Simulation summary

When trigonal TaW4Ru (P-3m1) is calculated with HISS, the electronic density of states near the Fermi level (within about 0.2 eV) is 0.468 states/eV per atom. We ran r²SCAN+rVV10+SOC on Mg3Sc4Zr (P4/mmm) and found that its electronic density of states near the Fermi level (within about 0.2 eV) is 0.985 states/eV per atom. When trigonal NiAuBi2 (P-3m1) (with the lattice vectors of NiAuSn2) is calculated with DFT-r2SCAN, the electronic density of states near the Fermi level (within about 0.2 eV) is 0.388 states/eV per atom. We ran rVV10 on triclinic TaN2F4 (P-1) (+3% uniaxial deformation along [001], cell otherwise fixed) and found that its electronic density of states near the Fermi level (within about 0.2 eV) is 0.675 states/eV per atom, its elastic strain energy is 0.317 meV per atom and its σ (uniaxial, tension positive) is 0.335 GPa. When TiVS4 (P2/m) (on the lattice of HfVS4) is calculated with BEEF-vdW (remark: doubtful: it relaxed to a cell whose proportions differ from the given one's by over 8%), the electronic density of states near the Fermi level (within about 0.2 eV) is 0.531 states/eV per atom, the spin polarization near EF is 94.93 % and the largest atomic spin magnetic moment is 1.093 Bohr magnetons. When tetragonal HfTaMo2 (P4/mmm) is calculated with WC, the electronic density of states near the Fermi level (within about 0.2 eV) is 1.208 states/eV per atom and the mean carrier speed at the Fermi energy is 4.644 10⁵ m/s. When V3Rh (Pm-3n) is calculated with WC (remark: doubtful: the average over energy may be far from the value at the Fermi level itself, and can even change the other way), the electronic density of states near the Fermi level (within about 0.2 eV) is 0.788 states/eV per atom. When cubic ScTiFe4 (F-43m) is calculated with optB88-vdW (remark: doubtful), the electronic density of states near the Fermi level (within about 0.2 eV) is 0.931 states/eV per atom, the spin polarization near EF is 8.05 % and the largest atomic spin magnetic moment is 1.661 Bohr magnetons. When cubic MgPtCuSn (F-43m) is calculated with DFT-PBEsol, the electronic density of states near the Fermi level (within about 0.2 eV) is 0.257 states/eV per atom and the mean carrier speed at the Fermi energy is 10.73 10⁵ m/s. We ran LAK on tetragonal LuTa2Ru3 (P4/mmm) and found that its electronic density of states near the Fermi level (within about 0.2 eV) is 0.706 states/eV per atom. We ran DFT-r2SCAN on orthorhombic Pt3Cd (Cmmm) and found that its electronic density of states near the Fermi level (within about 0.2 eV) is 0.742 states/eV per atom, its mean carrier speed at the Fermi energy is 5.007 10⁵ m/s, its Drude plasma energy ħω_p averaged over directions is 6.704 eV and its (ρλ)_avg over directions is 6.948 10⁻¹⁶ Ω m². We ran DFT (LDA) on rhombohedral ReB2 (R-3m) (under biaxial strain of -0.8% in the (10-10) plane) and found that its electronic density of states near the Fermi level (within about 0.2 eV) is 0.277 states/eV per atom. When Au3Cu (I4/mmm) is calculated with DFT (LDA), the electronic density of states near the Fermi level (within about 0.2 eV) is 0.283 states/eV per atom and the mean carrier speed at the Fermi energy is 11.07 10⁵ m/s. When hexagonal Au2Zn4GeSi (P-6m2) is calculated with SOGGA (remark: doubtful), the electronic density of states near the Fermi level (within about 0.2 eV) is 0.432 states/eV per atom. When hexagonal SrPdNi4 (P-6m2) is calculated with PBEsol+SOC, the electronic density of states near the Fermi level (within about 0.2 eV) is 1.157 states/eV per atom, the largest atomic spin magnetic moment is 0.536 Bohr magnetons and the largest single-atom μ_orb (magnitude) is 0.068 Bohr magnetons. When hexagonal Cu3Sn (P6_3/mmc) (under biaxial strain of -1% in the (0001) plane) is calculated with DFT-HSE06 (remark: doubtful), the electronic density of states near the Fermi level (within about 0.2 eV) is 0.182 states/eV per atom and the elastic strain energy is 1.733 meV per atom. When trigonal Sc4Al2CN (P-3m1) is calculated with AM05, the electronic density of states near the Fermi level (within about 0.2 eV) is 0.606 states/eV per atom. We ran HSEsol+SOC on Zr3W (Immm) and found that its electronic density of states near the Fermi level (within about 0.2 eV) is 0.713 states/eV per atom and its mean carrier speed at the Fermi energy is 4.503 10⁵ m/s. When trigonal Er3As2S (P-3m1) (with the lattice vectors of Sc3As2S) is calculated with DFT-r2SCAN (remark: doubtful: the cell isn't fully relaxed), the electronic density of states near the Fermi level (within about 0.2 eV) is 1.047 states/eV per atom, the spin polarization near EF is -84.36 % and the largest atomic spin magnetic moment is 2.954 Bohr magnetons. We ran HISS on NiAs-type ScTe (-1% [1-100] uniaxial strain) and found that its electronic density of states near the Fermi level (within about 0.2 eV) is 0.457 states/eV per atom, its mean carrier speed at the Fermi energy is 5.097 10⁵ m/s, its elastic strain energy is 0.584 meV per atom and its σ (uniaxial, tension positive) is -0.729 GPa. We ran DFT-r2SCAN on tetragonal PdAuZn (I4mm) and found that its electronic density of states near the Fermi level (within about 0.2 eV) is 0.288 states/eV per atom and its mean carrier speed at the Fermi energy is 9.148 10⁵ m/s. We ran DFT-r2SCAN on hexagonal Sc2TeSe (P-6m2) (+4.5% uniaxial deformation along [0001], cell otherwise fixed) and found that its electronic density of states near the Fermi level (within about 0.2 eV) is 0.756 states/eV per atom, its mean carrier speed at the Fermi energy is 2.857 10⁵ m/s, its Drude plasma energy ħω_p averaged over directions is 2.790 eV, its free-carrier plasma energy in the ab plane is 2.696 eV, its ωp ∥ c is 2.969 eV and its (ρλ)_avg over directions is 21.58 10⁻¹⁶ Ω m². We ran TPSS on hexagonal V4InGeN2 (P-6m2) and found that its electronic density of states near the Fermi level (within about 0.2 eV) is 0.819 states/eV per atom. We ran vdW-DF-cx on Ba2CoAl (R3m) (on the lattice of Ba2CoGa) and found that its electronic density of states near the Fermi level (within about 0.2 eV) is 0.954 states/eV per atom and its mean carrier speed at the Fermi energy is 2.439 10⁵ m/s.